Computed values

According to TPSS, Al3As2Sb [Imm2] (remark: doubtful: it includes the strain energy of another functional's geometry) has a ΔH_f of -0.3 eV atom⁻¹. According to PET-OMat-S (machine-learned potential), CoRh2CuAl8 [Cmmm] has a ΔH_f of -0.5 eV atom⁻¹. According to DFT-r2SCAN, L21 NbFe2Al (remark: doubtful: it includes the strain energy of another functional's geometry) has a ΔH_f of -0.2 eV atom⁻¹. According to rev-vdW-DF2, Nb3Au [Pm-3n] has a ΔH_f of -0.1 eV atom⁻¹. At the SevenNet-0 (machine-learned potential) level, MgZnSi2O6 [I222] shows a ΔH_f of -2.5 eV atom⁻¹. According to PET-MAD-S 1.6+D3(BJ) (machine-learned potential), BiSbSeTe2 [R3m] has a ΔH_f of -0.3 eV atom⁻¹. According to PET-OMAD-S (machine-learned potential), Hf5TiMo2N4 [C2] has a ΔH_f of -1.2 eV atom⁻¹. At the DFT-PBEsol level, InGaTe5 [I-4] shows a ΔH_f of -0.2 eV atom⁻¹. According to PBE+D3(BJ), PbZnSe2 [R3m] has a ΔH_f of -0.4 eV atom⁻¹. According to DFT-PBEsol, HfTiV2O8 [P1] has a ΔH_f of -2.8 eV atom⁻¹. According to DFT-PBEsol, LaCu2 [P6/mmm] has a ΔH_f of -0.2 eV atom⁻¹. At the MACE-MPA-0+D3(BJ) (machine-learned potential) level, HfSiO4 [I41md] shows a ΔH_f of -3.2 eV atom⁻¹. In experiments on HfSiO4 (hafnon (zircon structure), I41/amd), the formation enthalpy is -2050.6 kJ/mol (298 K, drop solution calorimetry). At the r²SCAN+rVV10 level, WTi3Si3Ge [Pm] shows a ΔH_f of -0.4 eV atom⁻¹. At the TPSS level, ScInO3 [C2/m] (remark: doubtful: it includes the strain energy of another functional's geometry) shows a ΔH_f of -2.6 eV atom⁻¹. According to SevenNet-l3i5+D3(BJ) (machine-learned potential), LuNbS6 [Pm] has a ΔH_f of -1.1 eV atom⁻¹. At the DFT-PBEsol level, C40 TaSi2 [P6422] (remark: doubtful: it includes the strain energy of another functional's geometry) shows a ΔH_f of -0.6 eV atom⁻¹. In the lab, it shows a formation enthalpy of -27.7 kcal/mol (C40, 298 K).